DFT results

CdCu<sub>2</sub>S<sub>2</sub>SnTe<sub>2</sub> (Fmm2); r2SCANh; calculated band gap 0.6 eV